Calculated properties

[B3LYP-D4/C-PCM with 12 explicit outer waters] [Hf(C2H5O2)(OH)3(H2O)] dissolved in water, octahedral, singlet, ligand bound by 1 alcohol O and 1 alcohol OH, protonated at coordinated alcohol O; ligand, in any protonation state: ethylene glycol: mean bond length from Hf to the ligand's alcohol O = 2.114 Å, mean bond length from Hf to the ligand's alcohol OH = 2.282 Å, mean bond length from Hf to hydroxide = 2.033 Å, mean bond length from Hf to water = 2.310 Å, number of hydrogen bonds donated to the outer waters = 6, number of hydrogen bonds accepted from the outer waters = 6